{"compound": "Ag4 O5 Te1", "space_group": "C2/c", "method": "r2SCAN", "shear modulus of elasticity [GPa]": 13, "tensile modulus [GPa]": 36}
{"compound": "Au4 In2 La1", "space_group": "I4/mmm", "method": "r2SCAN", "net magnetic moment μ [Bohr magnetons per atom]": 0.00}
{"compound": "Ba5LaIr4O18", "space_group": "P1", "method": "r2SCAN", "cell volume per atom [Å^3/atom]": 14.3}
{"compound": "In31 S16 Sc1 Te32", "space_group": "Cm", "method": "HSEsol", "net magnetic moment μ [Bohr magnetons per atom]": 0.00}
{"compound": "Al1 C1 Ta1 Ti1", "space_group": "P-3m1", "method": "r2SCAN", "K_0 [GPa]": 176}
{"compound": "Rb2UO4", "space_group": "I4/mmm", "method": "HSE06", "calculated minimum direct band gap [eV]": 3.96}
{"compound": "Ge1 Rb3 Se3", "space_group": "C2/c", "method": "r²SCAN+rVV10", "calculated bandgap [eV]": 2.18}
{"compound": "Y1 Zn12", "space_group": "I4/mmm", "method": "r2SCAN", "ΔE for the lowest-energy site swap of two unlike atoms [eV]": 1.81}
{"compound": "Ge1 In1 S3", "space_group": "P-31m", "method": "r²SCAN+rVV10", "cell volume per atom [Å^3/atom]": 22.5}
{"compound": "Cu2ZnSiS4", "space_group": "Pmn21", "system": "(120) surface", "method": "r2SCAN", "surface energy per unit area [J/m^2]": 0.33}
{"compound": "monoclinic HfO2", "space_group": "P21/c", "method": "HSE06 (on a learned potential's structures, which DFT didn't relax again where its forces were small, with any size correction from that potential's own relaxations, and in HSE06's lattice)", "energy barrier for interstitial hydrogen migration in three dimensions with the HSE06 hybrid functional [eV]": 1.447}
{"compound": "N4 Sc3 Ta1", "space_group": "P6_3/mmc", "system": "(10-12)-oriented surface", "method": "r²SCAN+rVV10", "surface energy per unit area [J/m^2]": 2.66}
{"compound": "Se4 Ti3", "space_group": "C2/m", "method": "r2SCAN", "enthalpy of formation [eV atom⁻¹]": -1.36}
{"compound": "Mg1 N2 Zr1", "space_group": "I4_1/amd", "method": "G0W0 from r²SCAN", "calculated QP gap at the G0W0 level [eV]": 1.66}
{"compound": "B1 Pt1", "space_group": "R-3m", "system": "(10-11)-oriented surface", "method": "PBEsol", "surface energy per unit area [J/m^2]": 2.07}
{"compound": "α-Ga4GeO8", "system": "vanadium dopant on a Ge site", "method": "r²SCAN, against HSE06's band edges", "donor ionization energy [eV]": 2.46, "acceptor level above the VBM [eV]": 3.64, "ionization energy of the deepest defect level, measured from the nearer band edge [eV]": 1.79}
{"compound": "As2 Th1", "space_group": "Pnma", "method": "HSE06", "calculated bandgap [eV]": 0.00}
{"compound": "As2 Ga4 O9", "space_group": "Pbam", "method": "r2SCAN", "cell volume per atom [Å^3/atom]": 12.3}
{"compound": "Gd1 O6 Sb1 Ti1", "space_group": "Pna2_1", "method": "r2SCAN", "cell volume per atom [Å^3/atom]": 11.9}
{"compound": "Hg11 Mg4 S16 V1", "space_group": "Fmm2", "method": "r²SCAN+rVV10", "remark": "the magnetic order is undecided", "net magnetic moment μ [Bohr magnetons per atom]": 0.00}
{"compound": "In2 O6 Sn1 Zn1", "space_group": "R3", "method": "r²SCAN+rVV10", "hole density-of-states effective mass [m₀]": 8.28, "minimum CB to CB+1 separation ΔE_min around the CBM [eV]": 4.16, "splitting between the lowest and next conduction bands at the conduction band minimum [eV]": 4.26, "smallest principal effective mass of holes [m₀]": 3.20, "maximum eigenvalue of the hole effective-mass tensor [m₀]": 5.41, "energy separation between the highest and second-highest valence bands at the VBM k-point [eV]": 0.11}
{"compound": "Ir3 Si4", "space_group": "Pnma", "system": "(111)-oriented surface", "method": "r2SCAN", "surface energy per unit area [J/m^2]": 1.75}
{"compound": "Bi2O2Se", "space_group": "I4/mmm", "method": "DD-r²SCANH with spin-orbit coupling", "bandgap difference (lowest direct − fundamental, DD-r2SCANH) [eV]": 0.84}
{"compound": "Ni5 Si1", "space_group": "Cmmm", "method": "r2SCAN", "current spin polarisation (positive for majority spin) [%]": 45, "minimum plasma frequency over all directions [eV]": 4.39, "maximum directional plasma frequency ω_p,max [eV]": 5.09, "product of bulk resistivity and electron mean free path [10⁻¹⁶ Ω m²]": 9.2, "(ρλ)_min (best transport axis) [10⁻¹⁶ Ω m²]": 7.7, "highest ρλ among the transport axes [10⁻¹⁶ Ω m²]": 11.8}
{"compound": "wurtzite BP", "space_group": "P6_3mc", "method": "HSE06", "net magnetic moment μ [Bohr magnetons per atom]": 0.00}
{"compound": "ScAl2", "space_group": "Cmmm", "method": "r²SCAN, from the Fermi surface", "mean plasma frequency [eV]": 4.17}
{"compound": "Al7 Cu4 O16 Si1", "space_group": "P2/m", "method": "r²SCAN+U", "remark": "the magnetic order is undecided", "max. atomic moment [Bohr magnetons]": 0.58, "μ_0M [T]": 0.13, "absolute value of the spin polarization at E_F [%]": 100, "ferromagnetic stabilization energy relative to the lowest competing magnetic order [meV per magnetic atom]": 1}
{"compound": "Ti2Be2Ga", "space_group": "P4/mbm", "system": "(110) surface", "method": "r2SCAN", "surface energy per unit area [J/m^2]": 2.38}
{"compound": "Cu1 P2 Zr1", "space_group": "P4/nmm", "method": "r2SCAN", "elongation of the equilibrium crystal habit": 1.1, "ECS flatness": 1, "average surface energy of the equilibrium crystal shape [J/m^2]": 1.069, "E_f of a 5 nm nanoparticle [eV atom⁻¹]": -0.721, "particle sphericity from the Wulff construction": 0.93}
{"compound": "Ag8 Bi1 Te6", "space_group": "R-3", "method": "r²SCAN+rVV10", "cell volume per atom [Å^3/atom]": 25.6}
{"compound": "Ge5Te4Se", "space_group": "I4/mmm", "method": "r²SCAN+rVV10", "density [g cm⁻³]": 6.24, "formation energy with respect to competing phases [meV/atom]": 71, "atomisation energy per atom [eV atom⁻¹]": 3.32}
{"compound": "hexagonal perovskite Ba5Nb4O15", "system": "(0001)-oriented surface", "method": "DD-RSH-CAM, as a correction to r²SCAN+rVV10", "IP (DD-RSH-CAM) [eV]": 6.64, "E_vac − E_CBM (DD-RSH-CAM) [eV]": 1.54}